First-principles data

Formula  Symmetry  System  Functional  C$_Q$(⁶⁹Ga) [MHz]  N↑ − N↓ in the atom's Voronoi cell [electrons]
wurtzite GaN  P63mc  As on N's site next to Be on Ga's site, charge 0, spin 1/2, about Cs symmetry, nucleus: Ga with 4 N at 1.97 to 1.98 Å, 3.14 Å from the atom with the most spin  PBEsol on HSE06 geometries  6.61  0.000